Calculated properties

RPA@r2SCAN predicts that TiN (P63/mmc) (initial structure: NiAs type) has an energy relative to the rocksalt structure of 237.9 meV/atom.

DFT-HSE06 predicts that Li3LaAs2 (P-3m1) (at the lattice parameters of Li3LaSb2) has a calculated band gap of 1.1 eV.